Within PBEsol at r2SCAN's lattice, hydrogen in an interstitial position (H_i) in wurtzite gallium mononitride (space group P63mc) (charge -1, C3v symmetry) is found to have an average H–Ga bond length over 3 bonds to the defect H of 1.840 Å.